Computed values

Within Boltzmann equation in r2SCAN, with Ca's mass set to 128, BaCaSn (Pnma, no. 62) (temperature: 300, mass of: Ca, mass: 128.0) is found to have an orientation-averaged phonon thermal conductivity at 300 K from the Boltzmann transport equation using r²SCAN and a modified mass for one element of 1.51 W/(m·K), a largest principal value of the r2SCAN BTE lattice thermal conductivity tensor at 300 K with the mass of one element artificially altered of 1.71 W/(m·K), a smallest principal component of the lattice thermal conductivity tensor at 300 K from the Boltzmann transport equation with r²SCAN and a modified mass for one element of 1.37 W/(m·K), a lattice thermal conductivity anisotropy κ_max/κ_min at 300 K with one element's mass changed (BTE, r2SCAN) of 1.26, a mean phonon thermal conductivity of the isotopically pure crystal at 300 K from the Boltzmann transport equation in r2SCAN, with the mass of one element altered of 1.53 W/(m·K) and an average phonon linewidth-to-frequency ratio at 300 K from the r2SCAN Boltzmann transport equation with the mass of one element modified of 1.60 %.
Within r2SCAN+rVV10, the Y3BeGe2(100) surface (Pnma, no. 62) is found to have a surface energy of 1.39 J/m².
Ca2SnO4 (Pbam, no. 55) was studied in r2SCAN+rVV10, where its heat of formation equals -2.80 eV/atom.
Y3Ir (Pnma, no. 62) was studied in r²SCAN, where its D_calc equals 7.01 g/cm³, its formation energy with respect to competing phases equals 2 meV per atom, its cohesive energy E_c equals 5.47 eV/atom and its electronic DOS g(E_F) equals 0.98 per eV per atom.
TbAgSb2 (P4/nmm, no. 129) was studied in r²SCAN, where its rigidity modulus equals 34 GPa and its E equals 88 GPa.
Within HSE, AgHg2GaS4 (I-42m, no. 121) (temperature: 300) is found to have a lattice thermal cond. κ_latt ∥ c (T = 300 K, HSE06, Boltzmann eq.) of 0.71 W/(m·K).
the La2Mn2Si2N(001) surface (C2/m, no. 12) was studied in r²SCAN, where its work function φ equals 3.02 eV.
MgCd2Se3 (Imm2, no. 44) was studied in strained cells' levels (r2SCAN, without spin-orbit coupling), where its electron deformation potential equals 3.6 eV.